Simulation summary

| Crystal | Case | Theory | Remark | Bader charge on F for defect charge state q = +1 [e] |
|---|---|---|---|---|
| bixbyite In2O3 | F_i defect | r²SCAN | the guest may have taken a host atom's site | -0.81 |